According to ωB97M-V/SMD//B3LYP-D4, the NH3-assisted Ti-O hydrolysis step in aqueous etching of TiO2 (modeled by the Ti(OH)3-OTi(OH)3 cluster) (hydrolytic pathway, 1 M etchant, 3 added explicit waters) (remark: this method missed its lab check; the metal has fewer neighbors than in many solids, so may react far more easily than its film; the metal may hold too few waters; ωB97M-V's barriers on metals are below measured ones; forms with a further bridge, which can be much lower, were left out) has a Gibbs energy barrier at 25 °C (largest rise from the reactants or any minimum reached first) of 39.9 kJ/mol and a log10 of the Eyring rate per bond in s⁻¹ (25 °C, 1 mol/L of etchant) of 5.8.
According to ωB97M-V/SMD//B3LYP-D4, HF-induced splitting of Si(OSiH3)2Cl-OSiH3 (SiO2 model cluster) at its Si–O bond under aqueous conditions (microsolvated by 3 extra waters, 1 mol/L etchant, associative route) (remark: this method missed its lab check) has a Gibbs energy barrier at 25 °C (largest rise from the reactants or any minimum reached first) of 52.6 kJ/mol, a log10 of the Eyring rate per bond in s⁻¹ (25 °C, 1 mol/L of etchant) of 3.6 and a log10 of the second-order Eyring rate constant per bond in L mol⁻¹ s⁻¹ (25 °C, dilute limit) of 3.6.
According to PBE0-D3(BJ)/SMD//B3LYP-D4, aqueous Si-N scission of Si(NH2)3-NHSiH3 (SiN cluster model) by 2 HF (1 M pre-complexed etchant, +3 explicit H2O, associative route, alternative to the lowest route found) (remark: this method missed its lab check; ωB97M-V's Si-N barriers are far below those from measured etch rates) has a Gibbs energy barrier at 25 °C (largest rise from the reactants or any minimum reached first) of 46.2 kJ/mol.
At the ωB97M-V/SMD//B3LYP-D4 level, the aqueous cleavage of the Ge-H bond of GeH2(GeH3)-H (a cluster model of germanium) by OH⁻ (3 further explicit waters, etchant at 1 mol/L, an alternative to the lowest path found, direct path with no adduct) (remark: this method missed its lab check; ωB97M-V's barriers for Ge and SiGe are far above those from measured etch rates) shows a Gibbs energy barrier at 25 °C (largest rise from the reactants or any minimum reached first) of 136.1 kJ/mol.
According to PBE0-D3(BJ)/SMD//B3LYP-D4, the aqueous oxidation of the Si-P bond of SiH2(OH)-PH2 (a cluster model of phosphorus-doped silicon) by peracetic acid (+3 explicit H₂O, c(etchant) = 1 mol/L, stepwise oxidation, alternative to the most favorable path found) (remark: this method missed its lab check) has a Gibbs energy barrier at 25 °C (largest rise from the reactants or any minimum reached first) of 74.6 kJ/mol.
According to PBE0-D3(BJ)/SMD//B3LYP-D4, the etch reaction of Si(SiH3)F2-SiH3 with NH4⁺/F⁻ (silicon cluster model, Si-Si bond breaking, aqueous) (1 M pre-complexed etchant, +3 explicit H2O, associative route, alternative to the lowest route found) (remark: this method missed its lab check; rough, as a constrained structure stands in for a saddle) has a Gibbs energy barrier at 25 °C (largest rise from the reactants or any minimum reached first) of 69.0 kJ/mol.
At the ωB97M-V/C-PCM//B3LYP-D4 level, the breaking of the silicon-silicon bond in Si(SiH3)F2-SiH3 (a molecular model of silicon) by HF under aqueous conditions (microsolvated by 4 extra waters, 1 mol/L etchant, associative route) (remark: this method missed its lab check) shows a Gibbs energy barrier at 25 °C (largest rise from the reactants or any minimum reached first) of 73.7 kJ/mol and a log10 of the Eyring rate per bond in s⁻¹ (25 °C, 1 mol/L of etchant) of -0.1.
According to ωB97M-V/C-PCM//B3LYP-D4, the aqueous cleavage of the B-O bond of B(OH)2-OSi(OH)3 (a cluster model of borosilicate glass) by H2SO4 (3 further explicit waters, etchant at 1 mol/L, its parts already together, an alternative to the lowest path found, associative path) (remark: this method missed its lab check) has a Gibbs energy barrier at 25 °C (largest rise from the reactants or any minimum reached first) of 59.6 kJ/mol.
According to PBE0-D3(BJ)/SMD//B3LYP-D4, the aqueous cleavage of the Si-F bond of SiH(SiH3)2-F (a cluster model of silicon after a halogen's etch) by acid hydrolysis with H3O⁺ (3 further explicit waters, etchant at 1 mol/L, an alternative to the lowest path found, direct path with no adduct) (remark: this method missed its lab check; rough, as a constrained structure stands in for a saddle; probably too high, as the hydronium must stay beside the bond) has a Gibbs energy barrier at 25 °C (largest rise from the reactants or any minimum reached first) of 94.5 kJ/mol.
At the LC-ωPBE-D3(BJ)/SMD//B3LYP-D4 level, the breaking of the silicon-silicon bond in SiH2(SiH3)-SiH3 (a molecular model of silicon) by HF under aqueous conditions (3 added explicit waters, c(etchant) = 1 mol/L, associative path instead of the lowest path located) (remark: this method missed its lab check) shows a Gibbs energy barrier at 25 °C (largest rise from the reactants or any minimum reached first) of 117.1 kJ/mol.
According to r2SCAN-D4/SMD//B3LYP-D4, the aqueous-phase reaction of HO2⁻ with the silicon cluster model Si(SiH3)F2-SiH3 that breaks the Si–Si bond but not the O–O bond (microsolvated by 3 extra waters, 1 mol/L etchant, associative route) (remark: this method missed its lab check; rough, as its top isn't a saddle) has a Gibbs energy barrier at 25 °C (largest rise from the reactants or any minimum reached first, even off the path) of 66.0 kJ/mol and a log10 of the Eyring rate per bond in s⁻¹ (25 °C, 1 mol/L of etchant) of 1.2.
According to r2SCAN-D4/SMD//B3LYP-D4, the aqueous cleavage of the Si-O bond of SiH-O at a corner of the cage Si4O6, whose other corners bear H (a cluster model of hydrogen silsesquioxane) by H3PO4 (3 further explicit waters, etchant at 1 mol/L, associative path) (remark: this method missed its lab check) has a Gibbs energy barrier at 25 °C (largest rise from the reactants or any minimum reached first) of 34.3 kJ/mol and a log10 of the Eyring rate per bond in s⁻¹ (25 °C, 1 mol/L of etchant) of 6.8.
According to ωB97M-V/SMD//B3LYP-D4, aqueous-phase scission of the germanium–oxygen bond in Ge(OH)3-OGeH3 (a molecular model for GeO2) by the HF2⁻ ion (microsolvated by 3 extra waters, 1 mol/L etchant, associative route) (remark: this method missed its lab check) has a Gibbs energy barrier at 25 °C (largest rise from the reactants or any minimum reached first) of 36.4 kJ/mol, a log10 of the Eyring rate per bond in s⁻¹ (25 °C, 1 mol/L of etchant) of 6.4 and a log10 of the second-order Eyring rate constant per bond in L mol⁻¹ s⁻¹ (25 °C, dilute limit) of 6.4.
At the r2SCAN-D4/SMD//B3LYP-D4 level, the aqueous cleavage of the Si-O bond of Si(OSiH3)2(CH3)-OSiH3 (a cluster model of a low-k organosilicate) by water (helped by ethylenediamine) (3 further explicit waters, etchant at 1 mol/L, associative path) (remark: this method missed its lab check) shows a Gibbs energy barrier at 25 °C (largest rise from the reactants or any minimum reached first) of 55.1 kJ/mol and a log10 of the Eyring rate per bond in s⁻¹ (25 °C, 1 mol/L of etchant) of 3.1.
At the LC-ωPBE-D3(BJ)/SMD//B3LYP-D4 level, the aqueous oxidation of the Si-Si bond of Si(SiH3)(CH3)(OH)-SiH3 (a cluster model of silicon with carbon) by HO2⁻ (1 M etchant, +3 explicit H2O, multi-step oxidation) (remark: this method missed its lab check) shows a Gibbs energy barrier at 25 °C (largest rise from the reactants or any minimum reached first) of 56.9 kJ/mol and a log10 of the Eyring rate per bond in s⁻¹ (25 °C, 1 mol/L of etchant) of 2.8.
According to LC-ωPBE-D3(BJ)/SMD//B3LYP-D4, the aqueous cleavage of the Si-Ge bond of Si(OSiH3)2(GeH3)-GeH3 (a cluster model of SiGe under its native oxide) by HF (microsolvated by 3 extra waters, 1 mol/L etchant, associative route) (remark: this method missed its lab check; ωB97M-V's barriers for Ge and SiGe are far above those from measured etch rates) has a Gibbs energy barrier at 25 °C (largest rise from the reactants or any minimum reached first) of 76.6 kJ/mol and a log10 of the Eyring rate per bond in s⁻¹ (25 °C, 1 mol/L of etchant) of -0.6.
According to ωB97M-V/SMD//B3LYP-D4, Si-C cleavage by HF(aq) in Si(OH)2F-CH2SiH3 (cluster model for SiC or SiCO) (3 added explicit waters, c(etchant) = 1 mol/L, associative path instead of the lowest path located) (remark: this method missed its lab check) has a Gibbs energy barrier at 25 °C (largest rise from the reactants or any minimum reached first) of 153.3 kJ/mol.
At the ωB97M-V/SMD//B3LYP-D4 level, the H2SO4-assisted Si-O hydrolysis step in aqueous etching of SiO2 (modeled by the Si(OH)3-OSi(OH)3 cluster) (1 M pre-complexed etchant, +3 explicit H2O, associative route, alternative to the lowest route found) (remark: this method missed its lab check) shows a Gibbs energy barrier at 25 °C (largest rise from the reactants or any minimum reached first) of 74.6 kJ/mol.
According to ωB97M-V/SMD//B3LYP-D4, the aqueous cleavage of the Si-O bond of Si(OSiH3)2F-OSiH3 (a cluster model of SiO2) by water (helped by HF) (3 further explicit waters, etchant at 1 mol/L, associative path) (remark: this method missed its lab check) has a Gibbs energy barrier at 25 °C (largest rise from the reactants or any minimum reached first) of 69.8 kJ/mol, a log10 of the Eyring rate per bond in s⁻¹ (25 °C, 1 mol/L of etchant) of 0.6 and a log10 of the second-order Eyring rate constant per bond in L mol⁻¹ s⁻¹ (25 °C, dilute limit) of 0.6.
According to ωB97M-V/SMD//B3LYP-D4, the aqueous cleavage of the Si-Si bond of Si(OH)3-SiH2OH (a cluster model of silicon) by water (3 further explicit waters, in pure water, an alternative to the lowest path found, associative path) (remark: this method missed its lab check) has a Gibbs energy barrier at 25 °C (largest rise from the reactants or any minimum reached first) of 107.1 kJ/mol.
At the ωB97M-V/SMD//B3LYP-D4 level, the aqueous cleavage of the Si-O bond of Si(OH)3-OCH3 (a cluster model of deposited SiO2) by F⁻ (3 further explicit waters, etchant at 1 mol/L, associative path) (remark: this method missed its lab check) shows a Gibbs energy barrier at 25 °C (largest rise from the reactants or any minimum reached first) of 71.6 kJ/mol, a log10 of the Eyring rate per bond in s⁻¹ (25 °C, 1 mol/L of etchant) of 0.2 and a log10 of the second-order Eyring rate constant per bond in L mol⁻¹ s⁻¹ (25 °C, dilute limit) of 0.2.
At the PBE0-D3(BJ)/SMD//B3LYP-D4 level, the aqueous cleavage of the Si-O bond of Si(OH)3-OSiH3 (a cluster model of SiO2) by HF2⁻ (2 further explicit waters, etchant at 1 mol/L, associative path) (remark: this method missed its lab check) shows a Gibbs energy barrier at 25 °C (largest rise from the reactants or any minimum reached first) of 49.4 kJ/mol and a log10 of the Eyring rate per bond in s⁻¹ (25 °C, 1 mol/L of etchant) of 4.1.
According to LC-ωPBE-D3(BJ)/SMD//B3LYP-D4, the oxidation of the Si–Si bond in the silicon cluster model SiF3-SiH3 by HO2⁻ in aqueous solution (+3 explicit H₂O, c(etchant) = 1 mol/L, stepwise oxidation, alternative to the most favorable path found) (remark: this method missed its lab check) has a Gibbs energy barrier at 25 °C (largest rise from the reactants or any minimum reached first) of 70.8 kJ/mol.
According to r2SCAN-D4/SMD//B3LYP-D4, H3O⁺-promoted acid hydrolysis of the Si-F bond of the halogen-etched Si model cluster Si(SiH3)3-F in water (1 further explicit water, etchant at 1 mol/L, direct path with no adduct) (remark: this method missed its lab check; rough, as its top isn't a saddle; with so few waters the separated reactants lie too high, so the etchant seems too reactive) has a Gibbs energy barrier at 25 °C (largest rise from the reactants or any minimum reached first) of 114.4 kJ/mol and a log10 of the Eyring rate per bond in s⁻¹ (25 °C, 1 mol/L of etchant) of -7.2.